compound	symmetry	method	compression modulus [GPa]
Si2NF5	P21	r2SCAN+rVV10	26